First-principles data

r²SCAN+rVV10 gives InPtS₄ (P3̄m1, trigonal) a density of 5.96 g/cm³, an energy above competing phases of 87 meV/atom and a cohesive energy of 3.97 eV/atom.